HSE06 on r2SCAN geometries gives an O atom (neighbours In at 2.19 Å (which has 6 O), In at 2.19 Å (6 O), In at 2.26 Å (6 O), In at 2.39 Å (6 O); 2.49 Å from the defect) at interstitial H (charge -1; as H on metal; nearest metals Zn at 1.6 Å, In at 1.9 Å, Zn at 2.1 Å, Zn at 2.6 Å and Zn at 3.2 Å) in non-crystalline In-Zn oxide of metal composition In:Zn = 1:2 (remark: such values missed their lab check; a learned potential made the glass; usually not the lowest form at this charge) a ¹⁷O quadrupolar coupling constant C_Q of 2.84 MHz and a quadrupole asymmetry parameter η of 0.49.
transition-state theory on HSE06-D3(BJ)//r2SCAN+rVV10 gives the reaction Si(SiH3)4(g) → Si(SiH3)3* + SiH3* (dissociative adsorption; Si(SiH3)3 goes to the Ge adatom and SiH3 to the Ge rest atom) at an adatom and the nearest rest atom (bare Ge and bare Ge) on clean Ge(111)-2×2 with adatoms (1.66 nm² cell) (remark: r2SCAN+rVV10 missed its lab check on barriers) a log₁₀ of the first-order rate constant for reaction from the adsorbed state, in s⁻¹, at 300 °C of 6.6, a log₁₀ of the first-order rate constant for reaction from the adsorbed state, in s⁻¹, at 400 °C of 7.3 and a log₁₀ of the first-order rate constant for reaction from the adsorbed state, in s⁻¹, at 500 °C of 7.9.
r2SCAN ΔSCF on r2SCAN+rVV10 geometries gives a surface Ti atom (bonded to 6 O; 1.5 Å below the adsorbate-free surface's top heavy atom; one of 2 alike) beside intact adsorbed HfBr4 on hydroxyl-covered anatase TiO2(001) with a terminal OH density of 4.7 × 10¹⁴ cm⁻² (adsorbed at an areal density of 0.78/nm²) (remark: its lab check passed, but had no case like this; the real surface's full reconstruction is left out; less sure for a transition metal in a compound) a Ti 2p3/2 initial-state shift vs. the substrate line of -0.57 eV.
DFT (r2SCAN) gives a Zn atom (bonded to 4 O; 3.35 Å from the defect) at interstitial H (charge -1; as H on metal; nearest metals Ga at 1.6 Å, Ga at 2.7 Å, Ga at 2.9 Å, Zn at 3.2 Å and Zn at 3.4 Å) in a-InGaZnO (In:Ga:Zn = 1:2:1) (remark: such values missed their lab check; a learned potential made the glass; usually not the lowest form at this charge) a ⁶⁷Zn C_Q of 28.2 MHz and a quadrupole asymmetry parameter η of 0.03.
hybrid DFT (HSE06) gives a Si atom (bonded to 4 O at 1.57 to 1.73 Å; 2.2 Å from the defect's centre; 1.5 Å into the amorphous SiO2 from the interface) at an O vacancy (charge +2; 3.1 Å into the amorphous SiO2 from the interface) in a stack of a-ZrO2/a-SiO2 stack (remark: one small model of the interface) a Si IAO charge (ground state) of 1.79 e.
r2SCAN on HSE06 geometries gives Zn replacing Al paired with Mg replacing Al in α-Al2O3 (charge -1, spin 1/2, about C1 symmetry, nucleus: Mg with 6 O at 1.93 to 2.09 Å, part of the defect, 1.98 Å from the atom with the most spin) (remark: HSE06, which gave the structure, may spread the hole too far) a spin density integrated over the atom's Voronoi cell of -0.001 electrons.
RPBE on r2SCAN geometries gives Li on Ti's site in amorphous Ti47N33O20 (mean over sites) (remark: not checked against measurements; a learned potential made the glass) a substitutional formation energy referenced to bulk Li and bulk Ti of 0.88 eV.
DD-PBE0 on HSE06 geometries predicts that Hf replacing Ge paired with Al replacing Ge in hexagonal GeO2 (charge 0, spin 1/2, about C1 symmetry, nucleus: Hf with 4 O at 1.91 to 2.03 Å, part of the defect, 2.03 Å from the atom with the most spin) (remark: HSE06, which gave the structure, may spread the hole too far; the isotropic part lacks core polarization) has a ¹⁷⁷Hf isotropic hyperfine parameter a_iso of -25.6 MHz and a ¹⁷⁷Hf anisotropic hyperfine parameter b (A∥ = a + 2b) of 4.47 MHz.
CCSD(T)//ωB97X-D3(BJ) gives the gas-phase dissociative ionization e⁻ + SnH(OMe)3 → Sn(OMe)3⁺ + H + 2 e⁻ (remark: not checked against measurements) a thermochemical threshold at 0 K of 10.57 eV.
transition-state theory with Eckart tunneling on PBE0-D3(BJ)//ωB97X-D3(BJ) gives the gas-phase protolysis Pt(CH3)3Cp + N2H4 → Pt(NH2NH)(CH3)3 + CpH (remark: the same calculation in ωB97M-V missed its lab check on rates) a log10 k_HPL at 100 °C (k in cm³/molecule/s) of -27.9, a log10 k_HPL at 200 °C (k in cm³/molecule/s) of -24.8, a log10 k_HPL at 300 °C (k in cm³/molecule/s) of -23.1 and a log10 k_HPL at 400 °C (k in cm³/molecule/s) of -21.9.
DFT (r2SCAN) predicts that a Si dangling bond back-bonded to three C atoms near the Al2O3/4H-SiC(0001) interface (0.9 Å into the 4H-SiC from interface 1, the Si face, (0001), of 4H-SiC against Al2O3, total charge -1, reaction: among the atoms of Si-H + H in a bond of the channel, a step that breaks C-H, Si-H, O-Al and Al-O and forms Si-C, Si-H, O-Al, Al-O, Al-H, Al-O, O-Al and Al-H) (remark: one path at one site in one model; a more direct path may be much lower; more than one step, with one saddle converged; not checked against measurements) has an energy of the transition state relative to the neutral dangling bond alone, H2 in the gas and an electron at the conduction edge of 4H-SiC of 2.49 eV.
DD-r2SCAN predicts that Mg replacing Zr paired with F replacing O in monoclinic O2Zr (lowest-energy configuration for each charge state) (remark: not checked against measurements) has a relaxation volume in charge state -1 with the Fermi level at the valence band maximum of 1.1 Å³, a relaxation volume of the defect with charge -1, electron chemical potential at the CBM of 0.7 Å³, a gradient of formation energy against tensile biaxial strain, (001) plane, charge -1, p-type limit (EF at VBM) of 13 meV/% and a ∂E_form/∂ε for [100] uniaxial loading with free lateral relaxation, tensile strain positive, charge -1, Fermi energy at the VBM of -50 meV/%.
DFT (r2SCAN) predicts that a Zn atom (neighbours O at 1.87, 1.88 and 1.88 Å; nearest metal Zn at 2.99 Å; 2.47 Å from the defect) at an O vacancy (charge +2; the missing O was bonded to 4 Zn; nearest metals Zn at 1.9 Å, Zn at 2.0 Å, Zn at 2.2 Å, Zn at 2.5 Å and Zn at 3.4 Å) in amorphous In-Ga-Zn oxide (In:Ga:Zn = 1:1:4) (remark: such values missed their lab check; a learned potential made the glass; includes a lasting rearrangement of the glass) has a ⁶⁷Zn C_Q of 55.3 MHz and a quadrupole asymmetry parameter η of 0.17.
r2SCAN-D4/SMD//B3LYP-D4 with no outer waters gives the aqueous conversion of [Mn(C2O4)(OH)(H2O)3]⁻ (octahedral, sextet, ligand bound by 2 carboxyl O) to [Mn(C2O4)(OH)(H2O)2]⁻ (trigonal bipyramidal, sextet, ligand bound by 2 carboxyl O) (balanced by liquid water; ligand, in any protonation state: oxalate) (remark: not checked against measurements) a ΔG⦵ at 25 °C of -2.9 kJ mol⁻¹.
DD-r2SCAN predicts that C on O's site next to C on Si's site in α-quartz SiO2 (P3221) (in its lowest form at each charge) (remark: not checked against measurements) has a trap level Et − Ev (2+/1+) of 3.33 eV, a pressure coefficient of the (+2/+1) transition level relative to the valence band maximum of 46 meV/GPa and a pressure coefficient of EC − ε(+2/+1) of 83 meV/GPa.
HISS predicts that a regular Si-O bond near the interface of nitrided SiO2 on Si0.75Ge0.25(110) strained to Si (0.0 Å into the amorphous SiO2 from interface 1, total charge 0, reaction: among the atoms of Si-O + H2, a step that breaks H-H and forms Si-H and O-H) (remark: one path at one site in one model; a more direct path may be much lower; not checked against measurements) has an activation energy of the forward reaction of 1.91 eV and an activation energy for the reverse reaction, Ea,r of 0.70 eV.
HSE06 ΔSCF on r2SCAN+rVV10 geometries gives a C atom (in a molecule with no bond to the surface; bonded to 3 H and N; one of 6 alike) of intact adsorbed HfCp(NMe2)3 on silicon (100) surface (2×1) whose dimers each carry one hydrogen atom and one OH group, with all the groups on the same side of the row (adsorbed at an areal density of 0.85/nm²) (remark: its lab check passed, but had no case like this; the surface is metastable, as it has a lower form) an EB(C 1s) (adsorbate-free surface E_vac = 0, calibrated to one experimental line) of 290.42 eV.
one-shot HSE06 on r2SCAN+rVV10 orbitals and geometries gives a free-standing HfO2 slab (parent phase: polar orthorhombic Pca21, orientation: (011), cation layers: 8) (c-axis polarization, 4 H2O added to each side of the slab, in-plane cell area 37 Å²) (remark: the same calculation in r2SCAN+rVV10 missed its lab check; includes the effect of the field from its faces' net charge; the bare film is only metastable) a mean H2O uptake energy per molecule, relative to the adsorbate-free film (negative if downhill) of -1.111 eV.
HSE06+D3(BJ) gives a near-interface V_W in a-HfO2/1L WSe2 (3.2 Å into monolayer WSe2 from interface 1, site bonded to 6 Se) (remark: one site in one model; one charge is only metastable; the defect moves or rebonds away from this site; not converged with the cell's size; this method missed its lab check; includes rebonding) a vertical trap level above EV of monolayer WSe2 for charge +3 to +2 of 0.12 eV, a reorganization energy in the final charge state, q = +3 → +2 of 0.24 eV, a vertical trap level above EV of monolayer WSe2 for charge +2 to +3 of -0.57 eV, a reorganization energy in the final charge state, q = +2 → +3 of 0.44 eV and a 1D configuration coordinate offset ΔQ, charge states +3/+2 of 11.6 amu^½ Å.
DFT (r2SCAN) predicts that grain-boundary diffusion of Ti in the bcc Mo Σ13 (510)[001] symmetric tilt boundary (remark: this method missed its lab check) has an E_seg relative to the most stable bulk Mo site (negative = bound) of -0.10 eV.
r2SCAN + one-dimensional multiphonon theory with HSE06 coupling gives Mo replacing Ga in monoclinic Ga2O3 (Ga site, CN = 6 (O), d_avg = 2.00 Å, M = 2 μB (q = +1), 3 μB (q = 0)) (remark: other routes probably dominate; such values missed their lab check badly, and real capture can be far faster) a direct MPE electron capture cross section at 300 K (initial charge +1) of 3.8e-15 cm².
harmonic transition-state theory on RPBE//rev-vdW-DF2 predicts that the reaction Si3H8* → SiH3SiH2* + SiH3* on Ni-terminated δ-Ni2Si(100) (axes b < a < c) precovered with 5.7 Cl per nm² (supercell area of 1.05 nm²) (remark: an adsorbed state may be short-lived; it may split as it lands; only an estimate, as no saddle converged) has a base-10 logarithm of the forward reaction rate constant in s⁻¹ at 200 °C of -1.7, a base-10 logarithm of the forward reaction rate constant in s⁻¹ at 300 °C of 0.7 and a base-10 logarithm of the forward reaction rate constant in s⁻¹ at 400 °C of 2.4.
hybrid DFT (HSE06) gives Se on As's site next to interstitial H in zinc-blende GaAs (F-43m) (charge +1, spin 1/2, about C3v symmetry, nucleus: Ga with 1 H at 1.69 Å and 3 As at 2.42 Å, 3.45 Å from the atom with the most spin) (remark: this charge is never the stable one) a spin density integrated over the atom's Voronoi cell of 0.127 electrons, a s-orbital spin population in the atom's PAW sphere of 0.027 electrons, a PAW-sphere p spin population of the atom of 0.190 electrons and a d-projected spin magnetization within the atom's PAW sphere of 0.017 electrons.
ωB97M-V/SMD//B3LYP-D4 gives aq. Br2 oxidation of InCl2(H2O)-PH2 (In-P bond, InP cluster model) (extra explicit H2O: 3, etchant: 1 mol/L, reaction type: multistep oxidation) (remark: this method missed its lab check; no saddle was found, so a constrained structure stands in for it; includes the metal's uptake of water; the metal may hold too few waters) an electronic energy of the first transition state relative to the separated reactants (P-Br forms and Br-Br breaks) of -49.1 kJ/mol.